| Compound | System | Theory | Remark | Energy of the 0/-1 charge transition level above the valence-band maximum of silicon [eV] | Trap depth below the Si conduction band, 0/-1 transition [eV] | (0/-1) charge transition level above the a-SiO2 VBM [eV] | EC − Et (0/-1, a-SiO2) [eV] |
|---|---|---|---|---|---|---|---|
| near-interface hydrogen interstitial in SiO2/Si(001) model 2 | 0.4 Å into the Si from interface 2, bonded to 2 Si at charge +1, bonded to 1 Si at charge -1 | hybrid DFT (HSE06) | one site in one model; a metastable level; this method missed its lab check | 0.79 | 0.34 | 4.52 | 2.95 |